DFT results

When Si substituted for Ni at the Σ3 (111)[1-10] STGB in cubic fluorite-type NiSi2 (replacing Ni at a distance of 2.1 Å from the grain-boundary plane, 0.88 nm² per antisite atom) is calculated with r2SCAN (remark: not checked against measurements), the ΔE_seg from a substitutional site in bulk NiSi2 (negative = attractive) is -0.99 eV.